According to r2SCAN, Zn₃MgO₄ (#65) has a volume of 9.7 Å³/atom.
According to rigid-ion Morse (force field), strontium scandate (SrSc₂O₄) (#40) (+1% biaxial strain in the (010) plane) has a volume of 18.5 Å³/atom.